Computed values

La2Ag17 (R-3m) (on the lattice of La2Zn17) was studied in DFT (r2SCAN), where its mean distance to the nearest neighbour equals 2.659 Å and its mean distance from the Ag site to its first shell of neighbours equals 2.768 Å.